{"formula": "N2H4 adsorbed on Ru(10-15) precovered with 1.2 dmbd per nm²", "case": "1.69 nm² cell, dmbd: 2,3-dimethylbutadiene", "xc": "rev-vdW-DF2", "minimum adsorbate–surface N–Ru distance [angstrom]": 2.19, "longest nitrogen-hydrogen bond length in the adsorbate [angstrom]": 1.05, "N–N bond length in the adsorbate [angstrom]": 1.46}